Computed values

With LAK on r2SCAN geometries, we obtain for an In atom (bonded to 6 O at 2.10 to 2.28 Å) in low-density amorphous InGaZnO₄ (5.53 g/cm³) (defect-free, quenched sample 3) (remark: such values missed their lab check, which had only other elements; a learned potential made the glass) a QCC C_Q for In-115 of 72 MHz.